ωB97X-D3(BJ) run on gaseous Ti(SiMe3)(OMe)3⁻, doublet, anion of: trimethoxo(trimethylsilyl)titanium finished: Ti–Si distance = 2.617 Å, shortest central atom–ligand distance d(Ti–O) = 1.885 Å, maximum Ti–O distance (central atom to ligand) = 1.917 Å, smallest O–Ti–O bond angle = 108 °, widest O–Ti–O angle = 123 °, smallest O–Ti–Si bond angle = 104 °